Simulation summary

Crystal, Symmetry, System, Theory, Adsorption energy ΔE_ads of H2O calculated with the BEEF-vdW functional [eV], Adsorption energy ΔE_ads of NH3 calculated with the BEEF-vdW functional [eV], BEEF-vdW adsorption energy difference (H2O minus NH3) [eV]
Zn3IrSr4, Pm, "(101)-oriented surface, slab: large", "BEEF-vdW, on RPBE's structures", -0.74, -0.65, -0.091